DFT-PBE gives PtSiCSn (#160) (at the lattice parameters of PbSiCSn) (remark: doubtful) a density of states N(E) averaged over approximately E_F ± 0.2 eV of 0.288 states/eV per atom.